According to r²SCAN+rVV10, the reaction Hf(MeCp)2Me2 → Hf(MeCp)2Me* + Me* (Hf(MeCp)2Me2 = dimethylbis(methylcyclopentadienyl)hafnium) at a full inhibitor layer of butanethiol (bound by BuSH → C4H9S* + ½ H2; 6.1 per nm²) on bare Cu(111) (1.48 nm² cell) (remark: not checked against measurements; a higher saddle may lie on the way; a surface atom is drawn up, over an unknown barrier; from a constrained structure, not a true saddle; the top may be a constrained point on the way into the layer) has a transition-state energy (relative to the separated reactants) of 3.41 eV and a shift of the transition-state energy by the inhibitor (inhibited less uninhibited surface, each at its best site) of 3.88 eV.
At the transition-state theory on optB88-vdW//r²SCAN+rVV10 level, the reaction O-H* + HfCp(NMe2)3 → O-Hf(C5H5)(NMe2)2* + HNMe2 (HfCp(NMe2)3 = (cyclopentadienyl)tris(dimethylamido)hafnium) on alpha-cristobalite SiO₂(101) with 4.9 surface hydroxyls per nm² present as single silanols (10 Pa gas pressure, 1.63 nm² cell) (remark: r2SCAN+rVV10 missed its lab check on sticking probabilities; a lower path may exist) shows a Arrhenius activation energy of the reaction from the adsorbed state (250 °C) of 0.05 eV, a log10 of the rate constant of the reaction from the adsorbed state in s⁻¹ (250 °C) of 12.3, a log10 of the reverse rate constant in s⁻¹ (250 °C) of 5.4 and a log10 of the reaction probability per collision (250 °C) of 0.0.
According to r²SCAN+rVV10, dicarbonyl(methylcyclopentadienyl)(nitrosyl)molybdenum adsorbed on a full inhibitor layer of aniline (bound by aniline → C6H6N* + ½ H2; 4.5 per nm²) on clean (100)-oriented TiN surface (supercell area of 1.78 nm²) (remark: not checked against measurements; its electronic state is in doubt) has a molecular adsorption energy (negative if bound) of -0.52 eV.
According to r²SCAN+rVV10, the reaction [C3H2N2]H* + MoCl5 → [C3H2N2]MoCl4* + HCl at a full inhibitor layer of imidazole (bound by imidazole → C3H3N2* + ½ H2; 6.1 per nm²) on bare W(110) (1.48 nm² cell) (remark: not checked against measurements) has a reaction energy (from the separated reactants to the adsorbed products) of -2.16 eV and a reaction energy (from the separated reactants to the separated products) of -1.63 eV.
According to HSE06-D3(BJ)//r²SCAN+rVV10, HfCl4 adsorbed on a full inhibitor layer of (dimethylamino)trimethylsilane (bound by SiMe3(NMe2) + H* → SiC3H9* + C2H7N; 3.1 per nm²), less one molecule per cell, on (1̄11) facet of monoclinic HfO₂ bearing 2.3 terminal and 2.3 bridging hydroxyl (OH) groups per square nanometer (supercell area of 1.31 nm²) (remark: not checked against measurements; the reference layer relaxed to a lower form) has a molecular adsorption energy (negative if bound) of -2.81 eV.
According to transition-state theory on optB88-vdW//r²SCAN+rVV10, bis(ethylcyclopentadienyl)ruthenium adsorbed on a full inhibitor layer of butylsilane (bound by SiH3(nBu) → SiC4H10* + H2; 6.3 per nm²) on bare Ru(0001) surface (10 Pa gas pressure, 1.57 nm² cell) (remark: not checked against measurements; the reference layer relaxed to a lower form; with estimated vibrations) has a log10 of the equilibrium fractional coverage by the intact molecule, ignoring reactions (250 °C) of -6.5.
At the transition-state theory on r²SCAN+rVV10 level, H2 adsorbed on amorphous WO₃ with 4.1 OH/nm² (native-oxide model for W) after O-H* + MoO₂Br₂ → O-MoO₂Br* + HBr (supercell area of 1.46 nm²) (remark: not checked against measurements; one patch of a glass that a learned potential made) shows a Arrhenius activation energy of molecular desorption (250 °C) of 0.01 eV, a log10 of the prefactor of molecular desorption in s⁻¹ (250 °C) of 12.6, a log10 of the rate constant of molecular desorption in s⁻¹ (150 °C) of 12.4, a log10 of the rate constant of molecular desorption in s⁻¹ (250 °C) of 12.5, a log10 of the rate constant of molecular desorption in s⁻¹ (350 °C) of 12.5 and a log10 of the rate constant of molecular desorption in s⁻¹ (450 °C) of 12.5.